First-principles data

crystal & system & functional & remark & decadic logarithm of the rate constant for release of the gaseous product from the surface in s⁻¹ at 250 °C & log10 of the reactive sticking probability at 250 °C \\
\hline
amorphous Si3N4 film surface with NH2 and NH site densities of 4.3 and 4.3 nm⁻², respectively & reaction N-H* + Hf(MeCp)2Me(OMe) → N-Hf(MeCp)2Me* + MeOH (Hf(MeCp)2Me(OMe) = methoxo(methyl)bis(methylcyclopentadienyl)hafnium) at a full inhibitor layer of acetic acid (bound by AcOH + NH2* → C2H3O2* + NH3; 4.3 per nm²), 1.16 nm² supercell, gas pressure 10 Pa & transition-state theory on r2SCAN+rVV10 & not checked against measurements; a spectator ligand has slipped on or left its metal; its edge-sharing tetrahedra may be unusually reactive; one patch of a glass that a learned potential made; the slab has a lower form; with estimated vibrations & 11.7 & -23.9 \\
amorphous SiO2 surface bearing 4.1 OH groups per nm² & reaction O-H* + AlMe2(OiPr) → O-AlMe2* + iPrOH (AlMe2(OiPr) = isopropoxodimethylaluminium) at a full inhibitor layer of acetic acid (bound by AcOH + OH* → C2H3O2* + H2O; 3.4 per nm²), less one molecule per cell,, 1.45 nm² supercell, gas pressure 10 Pa & transition-state theory on r2SCAN+rVV10 & not checked against measurements; one patch of a glass that a learned potential made; the slab has a lower form; with estimated vibrations & 8.0 & 0.0 \\